First-principles data

Cu4TeSe5 in Pmmn was studied in DFT (r2SCAN), where its Vzz(Te) equals 26.1 ×10²¹ V/m² and its η of the EFG at Te equals 0.86.